Calculated properties

## SiGe [Imm2]
GW (G₀W₀@PBE) results
theoretical energy gap: 0.98 eV
measured: Si0.5Ge0.5 (alloy, amorphous): optical gap = 1.45 eV (film, hydrogenated a-Si,Ge:H, about 50 at.% Ge, glow discharge, Tauc plot)

## cubic Cs [Im-3m]
DFT-PBEsol results
a-axis length: 6.006 Å
crystal density: 2.037 g/cm^3
average nearest-neighbor distance: 5.202 Å
measured: a = 6.13 Å (bcc, 263 K), density = 1.87 g/cm³ (bcc, 298 K)